First-principles data

## strontium magnesium nitride (Sr6Mg2N) (space group Fm-3m, No. 225), neutral Sr antisite on the Mg site, 36-atom cell
HSEsol results
electronic DOS in a window of about ±0.4 eV centered on the Fermi energy: 0.775 states/eV per atom

## Au2Sb (space group P63/mmc), Ga substituting for Sb, 1 in 8
PBEsol results
electronic DOS in a window of about ±0.4 eV centered on the Fermi energy: 0.360 states/eV per atom